Task: estimate the r2SCAN+rVV10//rev-vdW-DF2 result for the reaction ScCp3* → ScCp2* + (Cp)* on Al/Sc-terminated Al3Sc(111) precovered with 6.9 H per nm² (2.03 nm² cell) (remark: the same calculation in rev-vdW-DF2 missed its lab check on clean surfaces' barriers; the surface itself rearranges; the search may have missed a lower arrangement of the layer; only an estimate, as no saddle converged).
Answer: reaction barrier measured from the adsorbed reactant 0.28 eV